Computed values

| Crystal | Space group | Theory | Result |
|---|---|---|---|
| BaCu(PO4)Cl | No. 19 | r2SCAN+U | O 2p electron count per atom (filled states) 5.1; normalized first moment of the occupied O 2p projected density of states about the VBM -3.25 eV; Cl 3p electron count per atom (filled states) 5.8; normalized first moment of the occupied Cl 3p projected density of states about the VBM -0.89 eV |
| ScMg2Au8 | No. 12 | r²SCAN | Sc 3d electron count per atom (filled states) 1.9; occupied Sc 3d band center relative to the Fermi level -2.99 eV; Au 5d electron count per atom (filled states) 9.7; occupied Au 5d band center relative to the Fermi level -4.85 eV |
| RbTbCdTe3 | No. 63 | r2SCAN+rVV10 | Rb 4p electron count per atom (filled states) 6.0; normalized first moment of the occupied Rb 4p projected density of states about the VBM -11.20 eV; Tb 5d electron count per atom (filled states) 1.9; Cd 4d electron count per atom (filled states) 10; normalized first moment of the occupied Cd 4d projected density of states about the VBM -8.57 eV; Te 5s electron count per atom (filled states) 1.8 |
| Nb2Ni2Sn | Cmmm | r²SCAN | Nb 4d electron count per atom (filled states) 4.4; occupied Nb 4d band center relative to the Fermi level -2.48 eV; Ni 3d electron count per atom (filled states) 8.8; occupied Ni 3d band center relative to the Fermi level -2.31 eV; Sn 5s electron count per atom (filled states) 1.3; occupied Sn 5s band center relative to the Fermi level -8.45 eV |
| Cs3Ag2PbBr9 | P-3m1 | r2SCAN+rVV10 | Cs 5p electron count per atom (filled states) 6.0; occupied Cs 5p band center relative to the Fermi level -7.36 eV; Ag 4d electron count per atom (filled states) 9.7; occupied Ag 4d band center relative to the Fermi level -3.44 eV; Pb 6s electron count per atom (filled states) 1.8; occupied Pb 6s band center relative to the Fermi level -7.32 eV |
| Ni9In2Sb | No. 123 | r²SCAN | Ni 3d electron count per atom (filled states) 8.9; occupied Ni 3d band center relative to the Fermi level -1.79 eV; In 5s electron count per atom (filled states) 1.3; occupied In 5s band center relative to the Fermi level -6.65 eV; In 5p electron count per atom (filled states) 2.5; occupied In 5p band center relative to the Fermi level -4.06 eV |
| C4H12AuN | No. 129 | r2SCAN+rVV10 | C 2p electron count per atom (filled states) 3.1; normalized first moment of the occupied C 2p projected density of states about the VBM -6.42 eV |
| Tl2PdI2Br2 | Pmm2 | r2SCAN+rVV10 | Tl 6s electron count per atom (filled states) 2.0; normalized first moment of the occupied Tl 6s projected density of states about the VBM -4.05 eV; Tl 6p electron count per atom (filled states) 0.9; Pd 4d electron count per atom (filled states) 9.0; normalized first moment of the occupied Pd 4d projected density of states about the VBM -2.05 eV; I 5p electron count per atom (filled states) 5.1 |
| V3Ga2Al | No. 65 | r²SCAN | V 3d electron count per atom (filled states) 3.9; occupied V 3d band center relative to the Fermi level -2.04 eV; Ga 4s electron count per atom (filled states) 1.1; occupied Ga 4s band center relative to the Fermi level -7.60 eV; Ga 4p electron count per atom (filled states) 2.5; occupied Ga 4p band center relative to the Fermi level -3.87 eV |
| La3Ni4Al7 | C2/m | r²SCAN | Al 3p electron count per atom (filled states) 2.2; occupied Al 3p band center relative to the Fermi level -3.00 eV |
| C8H17NO2 | P21 | r2SCAN+rVV10 | C 2p electron count per atom (filled states) 2.9; normalized first moment of the occupied C 2p projected density of states about the VBM -4.48 eV; H 1s electron count per atom (filled states) 0.7; normalized first moment of the occupied H 1s projected density of states about the VBM -4.79 eV; O 2p electron count per atom (filled states) 4.7; normalized first moment of the occupied O 2p projected density of states about the VBM -2.39 eV |
| EuAlB3O7 | No. 67 | r²SCAN | B 2p electron count per atom (filled states) 0.9; normalized first moment of the occupied B 2p projected density of states about the VBM -10.06 eV; O 2p electron count per atom (filled states) 4.4; normalized first moment of the occupied O 2p projected density of states about the VBM -7.85 eV |